Computed values

Crystal; Space group; Functional; Result
AcMgOsO6; P312; r2SCAN; mean local plus induced spin moment per Os atom 1 μB
CuMgLaSi2; I-4m2, no. 119; r2SCAN; "mean Bader charge on lanthanum atoms 1.46 e; mean Bader charge on magnesium atoms 1.56 e; mean Bader charge on copper atoms -0.38 e; mean Bader charge on silicon atoms -1.32 e"
Pd2IrRu; R3m, no. 160; r2SCAN; bulk elastic modulus 253 GPa
Ga5Ru4Ni; P4/mmm, no. 123; r2SCAN; "shear modulus μ 93.6 GPa; elastic modulus (E) 245 GPa; Poisson coefficient 0.31; calculated density 10.2 g/cm³; bulk modulus 215 GPa; universal elastic anisotropy index 0.29"